Computed values

crystal, symmetry, system, theory, remark, result
O2(ads) → 2 O(ads) on Ru(0001) with 5.9 preadsorbed Cl atoms per nm², -, simulation cell of 1.02 nm² in the surface plane, harmonic transition-state theory on r2SCAN+rVV10//rev-vdW-DF2, the same calculation in rev-vdW-DF2 missed its lab check on clean surfaces' barriers, "log₁₀ of the forward rate constant k_f (s⁻¹) at 200 °C 12.3; log₁₀ of the forward rate constant k_f (s⁻¹) at 300 °C 12.5; log₁₀ of the forward rate constant k_f (s⁻¹) at 400 °C 12.6; 300 °C reverse rate constant per site at unit coverages, log10(k/s⁻¹) -18.3"
"fluorinated monoclinic ZrO2(-111), with 18.0 F per nm²", -, "ligand transfer F* + SiHCl(CH3)2 → H* + SiFCl(CH3)2, which hands H to a top Zr atom (originally bonded to 5 F and 3 O), 1.33 nm² cell", RPBE//r2SCAN+rVV10, "not checked against measurements; the starting site has a lower form; the surface is metastable, as it has a lower form", "ΔE_ads before reaction (negative if bound) 0.42 eV; reaction energy from the separated reactants to the adsorbed products, before desorption 1.04 eV; reaction energy from the separated reactants to the separated products, in the surface's lowest form found 0.04 eV"
"bare tetragonal SrTiO3(001), TiO2-ended", -, "ordered monolayer of the thiol C10H5F17S (R-SH → RS* + H*, R = 1H,1H,2H,2H-perfluorodecyl, H* on a surface anion), 3.3 molecules per nm², 1 per cell", rev-vdW-DF2, -, no. of gauche bonds in tails 0 per cell; average number of bonds to the surface 1 per molecule; bond distance between the adsorbate S and the surface Ti 2.34 Å
wurtzite GaN, P63mc, "Fe on Ga's site next to Mg on Ga's site, charge 0, Cs symmetry, local vibrational mode: the 3rd highest of 3, in a phonon gap", RPBE at r2SCAN's lattice, "its lab check passed, but had no case like this", ω_harm 356 cm-1
Fe_4/RuAl(110) (clean surface), -, "most stable structure located, not reacted with the substrate", DFT (PBEsol), the same calculation in r2SCAN+rVV10 missed its lab check, "per-atom dissociation energy of the supported cluster into isolated adatoms 0.17 eV; single-atom removal energy, referenced to an isolated adatom on the surface 0.47 eV; energy per metal atom referenced to the bulk phase of the metal 0.75 eV; binding energy per atom relative to free atoms (positive = bound) 4.91 eV; fragmentation energy into adsorbed clusters of 2 and 2 atoms 0.57 eV"
amorphous Ga-Zn mixed oxide with a molar Ga-to-Zn ratio of 1:2, -, "Zn atom (bonded to 3 O and 1 H; to 4 O without the defect; 1.99 Å from the defect) at an O vacancy holding two H (charge 0; as two H on metals; the missing O was bonded to 1 Ga and 3 Zn; nearest metals Ga at 1.7 Å, Zn at 2.2 Å, Zn at 2.4 Å, Zn at 2.5 Å and Zn at 3.3 Å)", DFT (r2SCAN), such values missed their lab check; a learned potential made the glass; includes a lasting rearrangement of the glass, C_Q(⁶⁷Zn) 43.0 MHz; electric field gradient asymmetry parameter 0.18
GaAs, -, "B_i center, net charge -1 per defect, number density 1 x 10^20/cm^3, scattering by free charge carriers excluded", r2SCAN + T-matrix and Boltzmann transport, this method missed its lab check on dopants that give free carriers; the defect's scattering is probably a little low, phonon thermal conductivity at room temperature with mean free paths limited to 20 nm by boundary scattering 4.42 W/m-K; phonon thermal conductivity at room temperature with mean free paths limited to 100 nm by boundary scattering 7.06 W/m-K; phonon thermal conductivity at room temperature with mean free paths limited to 1000 nm by boundary scattering 10.3 W/m-K
Si(100)-(2×1) with one NH2 and one H coadsorbed on each dimer in a non-alternating arrangement along the row, -, "Si atom (bonded to 3 Cl and Si) of intact adsorbed Si2Cl6, adsorbed at a surface density of 0.85 × 10¹⁴ per cm²", HSE06 ΔSCF on r2SCAN+rVV10 geometries, not checked against measurements, Si 2p3/2 core-electron binding energy shift (ΔCEBE) relative to Si bound to 3 Cl and Si in an isolated Si2Cl6 molecule -2.85 eV
NbAl3, "I4/mmm, #139", "V_Al migration, self-diffusion, chemical potentials bounded by the elemental phases or spontaneous vacancy formation, competing compounds not considered", RPBE on r2SCAN geometries, the same calculation in r2SCAN missed its lab check; diffusion in real samples may be far faster, diffusion activation energy at the equilibrium vacancy concentration under Nb-rich conditions 2.38 eV; diffusion activation energy at the equilibrium vacancy concentration under Al-rich conditions 2.94 eV
interstitial oxygen near the interface between amorphous Al2O3 and the underlying amorphous In3GaZn2O8, -, "site 2.2 Å deep on the a-Al2O3 side of interface 1, coordination 1 Al + 1 In + 1 O for q = +2, 2 Al + 1 In for q = -2", hybrid DFT (HSE06), one site in one model; this method missed its lab check, "spacing of the (q/q−1) and (q+1/q) charge transition levels, U_eff = ε(q/q−1) − ε(q+1/q), at q = +1 1.17 eV"
polar orthorhombic Hf0.5Zr0.5O2 (space group 29) with cation-site Ba at 3.12% and compensating O vacancies on 1.56% of the O sublattice, -, "Zr16Hf15BaO63 SQS supercell, one configuration, matched to the polar phase's (111) plane at -2% biaxial strain, own lowest-energy orientation", r2SCAN+rVV10, not checked against measurements, total energy difference with respect to the Pca2_1 ferroelectric film 0.0 meV per formula unit
"C dangling bond (backed by three Si, a C adatom over a second-layer C) with added OH near the interface of SiO2 on the polar faces of 4H-SiC", -, "depth 0.4 Å in a-SiO2 from interface 1, on Si-face 4H-SiC (0001)", hybrid DFT (HSE06), one site in one model; shallow levels aren't counted; a lower structure may be missing; the defect moves or rebonds away from this site; its depth differs with its charge, "equilibrium charge state for E_F = E_VBM of 4H-SiC 2 e; q(E_F = E_C), 4H-SiC 0.00 e"
the gas-phase dissociation LaH(OEt)2⁻ → La(OEt)2⁻ + H, -, -, ωB97M-V//ωB97X-D3(BJ), not checked against measurements, 0 K dissociation energy 2.69 eV
single interstitial Co atom in a-La2Hf2O7, -, "defect charge +2, energetically preferred site of each cell, arithmetic mean over cells", DFT (r2SCAN), a learned potential made the glass, Q_B(Co) 1.24 e; total magnetisation 3 μ_B
cubic In2O3, -, "Ir_In center, charge +3, spin 3/2, on the In site with 6 O at a mean 2.18 Å, about S6 symmetry, nucleus: In with 6 O at 2.09 to 2.38 Å, 3.4 Å from the atom with the most spin, mean of 6 alike", DD-PBE0 on HSE06 geometries, "the sign means little, as η is near 1", e²Qq/h of ¹¹⁵In 206 MHz
hydroxylated α-cristobalite SiO2(101) with 4.9 single silanols per nm², -, "etch step (*O)2SiF2 + HF(g) + NH3(g) → (*O)SiF3 + *OH + NH3(g) (HF breaking the Si-O back bond, with NH3 as the proton's relay; once the site has reacted with 1 HF), lateral cell area of 1.63 nm²", rev-vdW-DF2//r2SCAN+rVV10, r2SCAN+rVV10 missed its lab check on barriers; a higher saddle may lie on the way, "intrinsic activation energy (relative to the adsorbed reactant) 0.75 eV; transition-state energy vs. reactants at infinite separation -0.90 eV; reverse activation barrier relative to an intermediate 0.49 eV; effective activation energy E_a,eff (largest uphill climb from any state to a later one, desorption included) 1.34 eV"
amorphous In-Zn oxide (In:Zn = 1:1), -, "O atom (bonded to 2 In and 2 Zn; 3.57 Å from the defect) at interstitial H (charge -1; as a hydroxyl; nearest metals Zn at 2.4 Å, Zn at 2.5 Å, Zn at 2.6 Å, Zn at 2.8 Å and In at 3.3 Å)", DFT (r2SCAN), "not checked against measurements; a learned potential made the glass; it may ionize in a larger cell; metals trap two of the electrons, and in HSE06 such forms are almost never as stable as charge +1; without the cell's charged background, about 0.2 eV higher per unit of positive charge; with the core hole its sign may differ", O 1s XPS binding energy shift (initial-state approximation) referenced to the mean of all O sites in the defect-free film -0.09 eV; initial-state O 1s core-level binding energy shift relative to the same atom in the defect-free structure -0.14 eV
bare Ni(111), -, "ordered monolayer of the alkyne C12H5F17 (R-C≡CH → RCC* + ½ H2, R = 1H,1H,2H,2H-perfluorodecyl), 2.75 molecules per nm², 1 per cell", rev-vdW-DF2, this kind of calculation missed its lab check, "monolayer thickness (top atom of the uncoated surface to top atom of the molecules, excluding H) 12.4 Å"
α-Al2O3, "R-3c, #167", "Ta_Al center, defect conc. 1E20/cm³, zero charge, 2 unpaired e⁻, temp. 300 K, relaxation-time approx.", HSE06 (partly with r2SCAN force constants) + T-matrix and Boltzmann transport, the same calculation in r2SCAN missed its lab check; leaves out scattering by the defect's spin or reorientation; may not be converged in the phonon mesh; the force constants are rough, 50% accumulation frequency of the lattice thermal conductivity 5.4 THz; phonon mean free path Λ corresponding to a normalized cumulative thermal conductivity of 50% 25 nm
one Cl atom on free-standing monolayer 1H-MoS2 with one S vacancy in the upper face, -, where it lands from above, r2SCAN+rVV10, -, "wavenumber of the guest's highest vibration in the harmonic approximation (sheet immobilised) 267 cm-1; harmonic vib. freq. of the guest (2nd highest, frozen host) 257 cm-1; 3rd highest guest harmonic frequency in the rigid-membrane approximation 178 cm-1"
3-atom manganese cluster supported on the bare (10-10) surface of wurtzite ZnO, -, lowest-energy flat-lying configuration, r2SCAN+rVV10, -, "minimum intra-cluster Mn-Mn bond length 2.74 Å; nearest-neighbour distance to surface O 1.98 Å; Bader net charge on the supported cluster (positive = electron-deficient) 2.02 e; sum of the Hirshfeld spin moments of the cluster atoms 4.8 μ_B; E_adh (vs. isolated cluster at its as-adsorbed geometry, positive if bound) 6.44 eV"
ruthenocene on a clean niobium (110) surface, -, 0.81 intact molecules per nm², r2SCAN+rVV10, "partly dissociated, with a bond stretched by over 18%", "sum of the net atomic Bader charges over the adsorbate -2.20 e; adsorbate-induced work-function shift, Δφ -1.15 eV"
surface reaction CH3OH(ads) → CH2OH(ads) + H(ads) on Cp-covered Rh(111) (1.9 Cp nm⁻²), -, simulation cell of 1.57 nm² in the surface plane, rev-vdW-DF2, not checked against measurements, Δ_rE for separately adsorbed species -0.10 eV
GaSb, -, Bi_Ga center, r2SCAN+rVV10, -, Bader charge of the Bi atom in charge state +2 0.18 e; Bader charge of the Bi atom in charge state +1 0.24 e; Bader charge of the Bi atom in charge state 0 0.32 e
β-phase Si3N4 (10-10) surface functionalized with NH2 at 4.5 groups/nm² and NH at 4.5 groups/nm², -, "etch step (*N)3SiF + HF(g) + NH3(g) → (*N)2SiF2 + *NH + NH3(g) (HF breaking the Si-N back bond, with NH3 as the proton's relay), periodic slab with a lateral area of 1.32 nm²", r2SCAN+rVV10, not checked against measurements, "E_coads (both molecules before reaction, negative when bound) -1.49 eV; E(separated products) − E(separated reactants) -0.41 eV; reaction energy ΔE at the most favourable site found (isolated reactants to isolated products) -0.69 eV; reaction energy from separated reactants to adsorbed products -0.86 eV"
amorphous Ga-Zn oxide (Ga:Zn = 1:5), -, "O atom (bonded to 1 Ga and 2 Zn; 3.62 Å from the defect) at an O vacancy holding one H (charge -1; as H on metal; the missing O was bonded to 1 Ga and 3 Zn; nearest metals Ga at 1.6 Å, Zn at 1.8 Å, Zn at 2.1 Å, Zn at 2.7 Å and Ga at 3.2 Å)", LAK on r2SCAN geometries, "such values missed their lab check; a learned potential made the glass; metals trap two of the electrons, and in HSE06 such forms are almost never as stable as charge +1", C_Q(¹⁷O) 3.73 MHz
"Si3H8(ads) → SiH3SiH2(ads) + SiH3(ads) on CoSi2(111) (Si termination, Co precoverage 5.4 nm⁻²)", -, simulation cell of 1.12 nm² in the surface plane, harmonic transition-state theory on rev-vdW-DF2, "this method missed its lab check on clean surfaces' barriers; the program warned about an electronic state; the path may rise further; only an estimate, as no saddle converged", "300 °C reverse rate constant per site at unit coverages, log10(k/s⁻¹) -10.5; log10 γ at 300 °C, γ = reaction probability per gas-surface collision 0.0"
SiO2 on Si3N4, -, N atom (bonded to 1 H at 1.01 Å and 2 Si at 1.70 to 1.74 Å; 5.1 Å from the defect's centre; 2.9 Å into the amorphous Si3N4 from the other interface) at an N vacancy (charge -3; 5.8 Å into the amorphous Si3N4 from the interface) in a stack, PBEsol ΔSCF on HSE06 geometries, atoms' shifts narrowly missed their lab check; one small model of the interface; atoms move off their sites; a lower structure may be missing, core-level shift (CLS) of N 1s from its mean binding energy inside the pristine (defect-free) amorphous Si3N4 -0.33 eV; ΔE_init(N 1s) relative to the mean binding energy inside defect-free a-Si3N4 -0.72 eV; core-hole screening part of the nitrogen 1s XPS peak shift from the mean position inside the defect-free amorphous Si3N4 layer 0.39 eV
the reaction Mo(N(CH3)2)4* → Mo(N(CH3)2)3* + N(CH3)2* on Mo(321) precovered with 10.8 O per nm², -, 1.67 nm² cell, optB88-vdW//rev-vdW-DF2, "the same calculation in rev-vdW-DF2 missed its lab check on clean surfaces' barriers; the layer rearranges into a higher form than its reference, and a lower one may exist; the barrier may be far too high, as the path may not begin at the reactant's lowest pose", E_a from the adsorbed reactant 0.60 eV
baddeleyite-type HfO2, -, "Ta_Hf–H_i complex, spin magnetic moments of 0 and 1 μB in charge states +2 and +1, respectively, metastable in charge state +1", DFT (r2SCAN), one charge is never the lowest (negative U); the pair isn't bound at some charges; such energies were too low in their lab check, "vertical optical ionization energy, electron to the conduction band, initial charge state +1 1.79 eV"
TaC, "Fm-3m, #225", "shear plane (001), shear direction [110], remaining stresses zero", DFT (r2SCAN), past the first instability in r2SCAN, "lowest phonon frequency at 21% shear strain (small-supercell wavevectors, translational modes excluded, negative if imaginary) -1.26 THz; lowest phonon frequency at 24.5% shear strain (small-supercell wavevectors, translational modes excluded, negative if imaginary) -2.19 THz"
"MFM capacitor at V = 0 (film: Pca21 ZrO2 (001), both electrodes: TiN (111) with Ti termination)", -, "monodomain film 10 cation layers thick, rock-salt TiN strained into registry with it, atomically sharp interfaces, cubic fluorite taken as zero polarization, layer count starting next to the electrode that P points away from", r2SCAN+rVV10, not checked against measurements, out-of-plane polar off-centering of cations relative to anions in cation plane 8 0.25 Å; out-of-plane polar off-centering of cations relative to anions in cation plane 9 0.24 Å